DFT results

Task: estimate the r²SCAN+rVV10 result for the reaction O-[C3H9Si]* + Si2Cl6 → O-Si(SiCl3)Cl2* + [C3H9Si]Cl at a full inhibitor layer of (dimethylamino)trimethylsilane (bound by SiMe3(NMe2) + H* → SiC3H9* + C2H7N; 0.7 per nm²) on SiOCH model surface of methylated a-SiO₂ (2.8 Si-CH₃/nm², 1.4 OH/nm²) (1.45 nm² surface unit cell) (remark: an unconfirmed saddle; one patch of a glass that a learned potential made; the slab may have a lower form).
Answer: shorter active Si-Cl distance in the transition state 2.27 Å, longer of the two reacting Si-Cl distances at the TS 2.80 Å, shorter active Si-O distance in the transition state 1.80 Å and longer of the two reacting Si-O distances at the TS 2.07 Å

Q: What does r²SCAN+SOC give for NaTl-type LiZn (remark: not checked against measurements)?
A: The ρ₀ × λ, isotropic constant electron mean free path is 8.49 ×10⁻¹⁶ Ω m².

Task: estimate the HSE06 result for interstitial Fe in beta-Si3N4 (P63/m) (net spin 3 μB at charge +1 and 2 μB at charge 0) (remark: such energies were too low in their lab check).
Answer: classical (Franck-Condon) emission energy for radiative electron capture at charge +1 0.56 eV, vertical electron photoionization energy of the defect in charge state 0 1.61 eV, vertical luminescence energy for valence-band hole capture, initial defect charge 0 4.16 eV and vertical photoionization energy for hole emission from charge state +1 5.21 eV

Q: What does RPBE ΔSCF on r²SCAN+rVV10 geometries give for a surface Mo atom (bonded to H, O and 10 Mo, and to C of the adsorbate; 1.2 Å below the adsorbate-free surface's top heavy atom) beside reacted InMe3 (split into CH3In (on Mo) and 2 × CH3 (on Mo)) on Mo(110), with half a layer of O in threefold hollows (2×1) (coverage 0.89 per nm²) (remark: its lab check passed, but had no case like this; other products may be lower)?
A: The Mo 3d5/2 core-level binding energy (CLBE, Fermi-level reference, aligned to one measured peak) is 228.02 eV and the EB(Mo 3d5/2) − EB(substrate Mo 3d5/2) is 0.12 eV.

Task: estimate the r²SCAN ΔSCF on r²SCAN+rVV10 geometries result for a surface Ga atom (bonded to 5 O; 1.9 Å below the surface's top heavy atom; one of 4 alike) of hydroxyl-covered β-Ga₂O₃(010) slab with 5.8 terminal and 5.8 bridging OH per nm² of surface (remark: its lab check passed, but had no case like this).
Answer: EB(Ga 2p3/2) − EB(substrate Ga 2p3/2) 0.11 eV, initial-state term of ΔEB(Ga 2p3/2) relative to the substrate line -0.09 eV and Ga 2p3/2 final-state shift vs. the substrate line 0.20 eV

Task: estimate the HSE06 on r²SCAN geometries result for an In atom (bonded to 6 O at 2.09 to 2.59 Å) in amorphous InGaZnO4 (cooled at 270 K/ps) (defect-free, quenched sample 2) (remark: such values missed their lab check, which had only other elements; a learned potential made the glass; the sign means little, as η is near 1).
Answer: ¹¹⁵In quadrupolar coupling constant C_Q -253 MHz

Task: estimate the r²SCAN+rVV10 on rescaled r²SCAN geometries result for migration of the O interstitial in tungsten carbide WC (No. 187) (remark: not checked against measurements; a lower path may have been missed).
Answer: Em (3D diffusion, without ZPE) 2.90 eV and 3D diffusion barrier with r2SCAN zero-point correction 2.85 eV

Q: What does HISS + transition-state theory with a kT/h prefactor give for a Si dangling bond backed by two C and one N near the nitrided SiO2/4H-SiC(11-20) interface (0.6 Å into the 4H-SiC from interface 2, total charge 0, reaction: Si• + HF → Si-F + H) (remark: one path at one site in one model; not checked against measurements)?
A: The log₁₀ of the forward reaction rate (s⁻¹) including zero-point energy at 125 °C is 3.6, the log₁₀ of the forward reaction rate (s⁻¹) including zero-point energy at 400 °C is 7.6, the zero-point-corrected log10 of the reverse reaction rate in s⁻¹ at 125 °C is -11.4 and the zero-point-corrected log10 of the reverse reaction rate in s⁻¹ at 400 °C is -1.2.

Task: estimate the r²SCAN result for substitutional S on the O site in corundum (Al₂O₃) (charge state q = 0).
Answer: S self-force constant along the softest principal axis 13.1 eV/Å², on-site IFC of S (intermediate axis) 30.1 eV/Å² and S self-force constant along the stiffest principal axis 41.0 eV/Å²

Task: estimate the PBE0-D3(BJ)//ωB97X-D3(BJ) result for the gas-phase dissociative electron attachment e⁻ + RuEt(CO)2 → RuEt(CO)⁻ + CO (remark: not checked against measurements; a ground state's spin is unsure).
Answer: thermochemical threshold at 0 K 1.25 eV

Task: estimate the r²SCAN molecular dynamics result for the recoil ejection of H from the surface of Ru(0001), with a full layer of H in fcc hollows (kick along the outward normal to the H atom, which has 3 H-Ru bonds to the surface and is outermost, 1.01 nm² cell at 0 K, one trajectory after a recoil of 2.982 eV).
Answer: ΔPE at 2.33 fs 0.59 eV, ΔPE at 5.17 fs 1.71 eV, ΔPE at 9.47 fs 2.50 eV and ΔPE at 14.95 fs 2.72 eV

Task: estimate the HSE06 at r²SCAN's lattice result for substitutional Sn paired with an interstitial H atom in diamond cubic Si (No. 227) (charge -1, C3v symmetry, local vibrational mode: the 2nd highest of 2, a bend or wag of H across its bond to Si, 2-fold degenerate).
Answer: harmonic vibrational frequency (64-site supercell, single k-point) 829 1/cm